Calculated properties

Crystal, Symmetry, System, Method, Remark, Result, measured
Al2AsSb, R3m, -, PET-OMat-S+D3(BJ) (machine-learned potential), -, bulk modulus 61 GPa, -
SiC (carborundum), Ama2, -, PBE, -, density 2.934 g/cm³; mean distance to the nearest neighbour 1.723 Å; lattice constant a 2.926 Å; lattice constant b 9.137 Å; lattice constant c 6.791 Å; mean distance from C to its 4 nearest neighbours 1.829 Å, "SiC (moissanite (hexagonal), P63mc): density = 3.2 g/cm³"
InSb3SeTe5, Pm, -, PBE+D3(BJ), -, lattice constant a 7.276 Å; lattice constant b 4.228 Å; lattice constant c 10.01 Å; density 6.621 g/cm³; mean distance to the nearest neighbour 2.954 Å; β of the conventional cell 102.9 °, -
CaSi2 (calcium disilicide), C2/m, -, PBEsol, -, density of states within about 0.4 eV of the Fermi level 0.294 states/eV per atom, -
(010)-oriented Ti2CN surface, Pmmn, 8.5 Å slab, PET-OMAD-S (machine-learned potential), -, surface energy 1.69 J/m2, -
ScAlCl6, R-3, "Ge_Al, sublattice concentration 1/4", PBE, -, lattice constant a 6.262 Å; lattice constant c 16.76 Å; mean distance from the doped site to its 6 nearest neighbours 2.480 Å; change in volume per atom 1.660 %, -
scheelite-type SrMoO4, I41/a, "(001) surface, 12.2 Å film", RPBE, -, electron affinity 3.39 eV, -
FeTaSe4, Cm, "two-dimensional structure, 2 ML", r²SCAN+rVV10, doubtful, cleavage energy 0.36 J/m2, -